First-principles data

crystal & symmetry & theory & direct-transition absorption onset at α = 1 × 10⁴ cm⁻¹ [eV] & theoretical E_onset − E_g [eV] & direct-transition absorption onset at α = 10 × 10⁴ cm⁻¹ [eV] & optical absorption coefficient for vertical transitions at a wavelength of 589 nm [per μm] & ideal solar cell efficiency for a 0.5 μm thick absorber with direct absorption only [%] \\
\hline
F8 Np2 O1 & Immm & r2SCAN+rVV10 shifted to the HSE06 gap & 3.83 & 0.26 & 4.25 & 0.00 & 0.3 \\